clean GaAs(111)B-2×2, reaction Zn(CH3)2(g) → ZnCH3* + CH3* (dissociative adsorption) at two atoms of one trimer (bare As and bare As), 1.66 nm² cell by r2SCAN+rVV10 → R(Zn-As) in the transition-state geometry, new bond 3.23 Å, R(C-As) in the transition-state geometry, new bond 2.29 Å, TS bond length of the Zn–C bond that is cleaved 2.26 Å, lower bound on ν$_{imag}$ at the transition state 157 cm⁻¹